Simulation summary

SrCuAu in P-6m2 was studied in r2SCAN meta-GGA, where its bare intraband plasma frequency ħω_p equals 5.13 eV, its lowest principal unscreened plasma frequency equals 4.08 eV, its lowest plasmon energy equals 7.73 eV, its plasmonic quality factor −ε1/ε2 at 633 nm equals 0.37, its absorptance averaged over the solar spectrum in the opaque limit equals 42 % and its luminous transmittance of a 10 nm thick film equals 42 %. Ti2Co3In in P4/mmm was studied in r2SCAN meta-GGA, where its bare intraband plasma frequency ħω_p equals 3.16 eV, its lowest principal unscreened plasma frequency equals 1.37 eV, its lowest plasmon energy equals 14.64 eV, its absorptance averaged over the solar spectrum in the opaque limit equals 48 %, its luminous transmittance of a 10 nm thick film equals 17 % and its spectral width of the indefinite-permittivity range equals 0.21 eV. LaMg5Ag4 in P4/mmm was studied in r2SCAN meta-GGA, where its bare intraband plasma frequency ħω_p equals 5.65 eV, its lowest principal unscreened plasma frequency equals 4.13 eV, its lowest plasmon energy equals 8.97 eV, its plasmonic quality factor −ε1/ε2 at 633 nm equals 1.0, its absorptance averaged over the solar spectrum in the opaque limit equals 22 % and its luminous transmittance of a 10 nm thick film equals 23 %. Within r2SCAN meta-GGA, Pd2PtTe2 in Ibam is found to have a bare intraband plasma frequency ħω_p of 3.78 eV, a lowest principal unscreened plasma frequency of 3.38 eV, a lowest plasmon energy of 16.55 eV, a plasmonic quality factor −ε1/ε2 at 633 nm of 0.21, an absorptance averaged over the solar spectrum in the opaque limit of 41 % and a luminous transmittance of a 10 nm thick film of 32 %. Within r2SCAN meta-GGA, BaRuAuP in P4/nmm is found to have a bare intraband plasma frequency ħω_p of 3.47 eV, a lowest principal unscreened plasma frequency of 1.81 eV, a lowest plasmon energy of 12.05 eV, an absorptance averaged over the solar spectrum in the opaque limit of 52 %, a luminous transmittance of a 10 nm thick film of 39 % and a spectral width of the indefinite-permittivity range of 0.00 eV. HfAgAu2 in Pmmn was studied in r2SCAN meta-GGA, where its bare intraband plasma frequency ħω_p equals 4.91 eV, its lowest principal unscreened plasma frequency equals 4.35 eV, its lowest plasmon energy equals 11.44 eV, its plasmonic quality factor −ε1/ε2 at 633 nm equals 0.17, its absorptance averaged over the solar spectrum in the opaque limit equals 40 % and its luminous transmittance of a 10 nm thick film equals 30 %. Pt3RhTe8 in R-3m was studied in r2SCAN+rVV10, where its bare intraband plasma frequency ħω_p equals 2.51 eV, its lowest principal unscreened plasma frequency equals 2.17 eV, its lowest plasmon energy equals 18.56 eV, its absorptance averaged over the solar spectrum in the opaque limit equals 53 %, its luminous transmittance of a 10 nm thick film equals 22 % and its spectral width of the indefinite-permittivity range equals 0.00 eV. Within r2SCAN meta-GGA, Zr2TiC2 in C2/m is found to have a bare intraband plasma frequency ħω_p of 3.15 eV, a lowest principal unscreened plasma frequency of 2.27 eV, a lowest plasmon energy of 19.07 eV, an absorptance averaged over the solar spectrum in the opaque limit of 52 %, a luminous transmittance of a 10 nm thick film of 35 % and a spectral width of the indefinite-permittivity range of 0.00 eV. Within r2SCAN meta-GGA, ZrV2 in P63/mmc is found to have a bare intraband plasma frequency ħω_p of 2.95 eV, a lowest principal unscreened plasma frequency of 2.58 eV, a lowest plasmon energy of 9.68 eV, a plasmonic quality factor −ε1/ε2 at 633 nm of 0.10, an absorptance averaged over the solar spectrum in the opaque limit of 37 % and a luminous transmittance of a 10 nm thick film of 15 %. CaRu2Sb3 in Cmcm was studied in r2SCAN meta-GGA, where its bare intraband plasma frequency ħω_p equals 3.02 eV, its lowest principal unscreened plasma frequency equals 1.91 eV, its lowest plasmon energy equals 17.25 eV, its absorptance averaged over the solar spectrum in the opaque limit equals 53 %, its luminous transmittance of a 10 nm thick film equals 26 % and its spectral width of the indefinite-permittivity range equals 0.00 eV. Within r2SCAN meta-GGA, La6RhIr2N in R3 is found to have a bare intraband plasma frequency ħω_p of 0.86 eV, a lowest principal unscreened plasma frequency of 0.73 eV, a lowest plasmon energy of 10.96 eV, an absorptance averaged over the solar spectrum in the opaque limit of 51 %, a luminous transmittance of a 10 nm thick film of 30 % and a spectral width of the indefinite-permittivity range of 0.00 eV. Hf3GeC2 in P6_3/mmc was studied in r2SCAN meta-GGA, where its bare intraband plasma frequency ħω_p equals 4.88 eV, its lowest principal unscreened plasma frequency equals 4.29 eV, its lowest plasmon energy equals 20.17 eV, its absorptance averaged over the solar spectrum in the opaque limit equals 46 %, its luminous transmittance of a 10 nm thick film equals 24 % and its spectral width of the indefinite-permittivity range equals 0.00 eV. NaTi3Bi5 in P6/mmm was studied in r2SCAN+rVV10, where its bare intraband plasma frequency ħω_p equals 3.74 eV, its lowest principal unscreened plasma frequency equals 1.42 eV, its lowest plasmon energy equals 14.68 eV, its absorptance averaged over the solar spectrum in the opaque limit equals 50 %, its luminous transmittance of a 10 nm thick film equals 32 % and its spectral width of the indefinite-permittivity range equals 0.00 eV. Ag6AuGa in P4/mmm was studied in r2SCAN meta-GGA, where its bare intraband plasma frequency ħω_p equals 7.04 eV, its lowest principal unscreened plasma frequency equals 6.77 eV, its plasmonic quality factor −ε1/ε2 at 633 nm equals 2.8, its absorptance averaged over the solar spectrum in the opaque limit equals 14 %, its luminous transmittance of a 10 nm thick film equals 38 % and its spectral width of the indefinite-permittivity range equals 0.00 eV. Within r2SCAN meta-GGA, SrPtCuSb2 in P4/nmm is found to have a bare intraband plasma frequency ħω_p of 4.05 eV, a lowest principal unscreened plasma frequency of 2.80 eV, a lowest plasmon energy of 13.80 eV, an absorptance averaged over the solar spectrum in the opaque limit of 49 %, a luminous transmittance of a 10 nm thick film of 49 % and a spectral width of the indefinite-permittivity range of 0.00 eV. Within r2SCAN meta-GGA, SrY3Ag4 in P4/mmm is found to have a bare intraband plasma frequency ħω_p of 4.81 eV, a lowest principal unscreened plasma frequency of 4.73 eV, a lowest plasmon energy of 10.98 eV, a plasmonic quality factor −ε1/ε2 at 633 nm of 0.47, an absorptance averaged over the solar spectrum in the opaque limit of 38 % and a luminous transmittance of a 10 nm thick film of 52 %.